At the rev-vdW-DF2 level, the band of the in-plane vibration of H bonded to three Ru (the higher in wavenumber of 2 such; 6 modes per cell) on Ru(0001), with a full layer of H in fcc hollows (1.0 nm² supercell) (remark: such values missed their lab check in r2SCAN+rVV10) shows an intensity-weighted mean harmonic frequency of 906 1/cm.
According to GGA-PBEsol, the band of the skeletal bend at N bonded to two C and Si (mixed with the motion of the slab's own bonds; the higher in wavenumber of 2 such; one mode per cell) at the reacting site after the step Hf(NEtMe)4 → Hf(NEtMe)3* + NEtMe* on clean Si(100)-p(2×2) with buckled dimers (1.2 nm² supercell) (remark: the product may have lower forms; less sure, as it couples to atoms that were held) has a harmonic normal-mode frequency of 422 1/cm.
According to HSE06 at r2SCAN's lattice, an interstitial hydrogen atom complexed with carbon substituting for oxygen in quartz (SiO$_2$) (P3$_2$21, #154) (charge 0, C1 symmetry, local vibrational mode: the highest of 2, mainly a stretch of C-H) has a mode frequency (harmonic) of 3212 1/cm.
According to rev-vdW-DF2, the band of the N-H stretch of NH bonded to two Si (one mode per cell) at the reacting site after the step N-H* + MoCl5 → N-MoCl4* + HCl on β-Si3N4(0001) with 6.0 NH2 and 6.0 NH per nm² (1.5 nm² cell) (remark: such values missed their lab check in r2SCAN+rVV10; the product may have lower forms) has a harmonic normal-mode frequency of 3369 1/cm.
At the r²SCAN level, an interstitial hydrogen atom complexed with gallium substituting for indium in bixbyite In$_2$O$_3$ (charge +1, C1 symmetry, local vibrational mode: the highest of 4, mainly a stretch of O-H) (remark: rough, as the stretch pulls hard on its neighbours) shows a mode frequency (harmonic) of 3375 1/cm, a harmonic LVM frequency ω after D-for-H substitution at the defect of 2456 1/cm and a ¹⁸O-labelled mode wavenumber in the harmonic approximation (label replacing one ¹⁶O at 0.98 Å from the H of the defect) of 3364 1/cm.
According to r²SCAN, silicon substituting for nitrogen in GaN (charge -1, C3v symmetry, local vibrational mode: the 2nd highest of 2, in a phonon gap) (remark: its lab check passed, but had no case like this) has a mode frequency (harmonic) of 517 1/cm and a harmonic frequency with the defect's ²⁸Si replaced by ³⁰Si of 506 1/cm.
According to r2SCAN+rVV10, the band of the bend of OH bonded to two Hf and Mo (the lower in wavenumber of 2 such; one mode per cell) at the reacting site after the step Mo(CO)6 → Mo(CO)5* + CO on hydroxylated m-HfO$_2$($\bar{1}$11) with 2.3 terminal and 2.3 bridging OH groups per nm² (1.3 nm² supercell) (remark: such values missed their lab check in r2SCAN+rVV10; the product may have lower forms) has a harmonic normal-mode frequency of 1129 1/cm and a harmonic frequency with H replaced by D of 815 1/cm.
At the rev-vdW-DF2 level, the band of the Si-H stretch of SiH bonded to three C (2 modes per cell) at the reacting site before the step H* + H* → H2(g) (at two neighbouring atoms of a step's edge (Si-H and Si-H); with very narrow terraces) on hydrogen-terminated 4H-SiC(000$\bar{1}$) surface with bilayer-high steps (2.6 nm² supercell) shows an intensity-weighted mean harmonic frequency of 2069 1/cm.
According to rev-vdW-DF2, the band of the Ge-O stretch of OH bonded to Ge (one mode per cell) at the reacting site after the step O-H* + Hf(NEtMe)4 → O-Hf(NEtMe)3* + HNEtMe on Ge(100)-(2×1), with one OH and one H on each dimer, and every OH on the same side of the row (1.3 nm² cell) (remark: the product may have lower forms) has a harmonic normal-mode frequency of 629 1/cm.
According to ωB97X-D3(BJ), gaseous AsBr2 (name: arsenic dibromide) has a harmonic vibrational wavenumber (mode 1 of 3, in increasing order) of 111 1/cm, a harmonic vibrational wavenumber (mode 2 of 3, in increasing order) of 315 1/cm and a harmonic vibrational wavenumber (mode 3 of 3, in increasing order) of 322 1/cm.
At the rev-vdW-DF2 level, the band of the Al-N stretch of NH2 bonded to Al (mixed with the motion of the slab's own bonds; one mode per cell) on (10$\bar{1}$0) face of AlN whose topmost Al atoms each carry one NH$_2$ and whose topmost N atoms each carry one H (0.9 nm² supercell) shows a harmonic normal-mode frequency of 746 1/cm.
According to rev-vdW-DF2, the band of the bend of OH bonded to two Sr and Ti (the lower in wavenumber of 2 such; 4 modes per cell) on hydroxylated tetragonal SrTiO3(001), SrO-ended, with 3.3 OH that bridge two Sr and 3.3 lattice OH per nm² (1.2 nm² cell) (remark: such values missed their lab check in r2SCAN+rVV10; the real surface's full reconstruction is left out) has an intensity-weighted mean harmonic frequency of 1055 1/cm.